{"compound": "tetragonal Ir2FeAl", "space_group": "P4/mmm, tetragonal", "method": "r²SCAN", "μ0H_a (r2SCAN, self-consistent) [T]": 20.6, "self-consistent r2SCAN magnetic hardness parameter": 3.28, "theoretical maximum BH product from self-consistent r2SCAN calculations [kJ/m³]": 183, "magnetization μ_0M (r2SCAN) [T]": 0.96}